Computed values

With HSE06, we obtain for a sheet of PbBi2Te4 (two layers, parallel, Te over Te) a valence band maximum below the vacuum level of 5.6 eV. With revPBE+D3(BJ), we obtain for a sheet of InS a valence band maximum below the vacuum level of 6.4 eV. With HSE06@PBE, we obtain for a sheet of CdCl2 a valence band maximum below the vacuum level of 8.9 eV. With PBE+D3(BJ), we obtain for a sheet of GaSe (two layers, turned 180°, Se over a hollow) a valence band maximum below the vacuum level of 5.5 eV. Calculations on a sheet of ordered In0.5Ga0.5S0.5Te0.5 (2L, θ = 180°, S atop Te) with LDA (remark: doubtful) yield a valence band maximum below the vacuum level of 4.9 eV. With PBE+D3(BJ), we obtain for a sheet of PtS2 (two monolayers stacked with a 180° twist, sulfur above sulfur) a valence band maximum below the vacuum level of 6.0 eV. With PBE+D3, we obtain for a sheet of Sb2SSeTe (two layers, parallel, Te over S) (remark: doubtful) a valence band maximum below the vacuum level of 5.8 eV. Calculations on a sheet of MnS2 (bilayer, parallel stacking, S over Mn) with r2SCAN yield a valence band maximum below the vacuum level of 5.8 eV.